BaBAsO5 (P3121, trigonal) by r2SCAN + SOC => spin-orbit-induced spin splitting in the valence band 0.00 meV, spin-orbit-induced spin splitting in the conduction band 0.00 meV
LaCuBN (P4/nmm) by r2SCAN meta-GGA => electron occupation of the 5d subshell per lanthanum atom 1.7, EF-referenced center of mass of the occupied La 5d partial DOS -3.23 eV, electron occupation of the 4f subshell per lanthanum atom 0.2, EF-referenced center of mass of the occupied La 4f partial DOS -2.50 eV, electron occupation of the 3d subshell per copper atom 9.6, EF-referenced center of mass of the occupied Cu 3d partial DOS -3.41 eV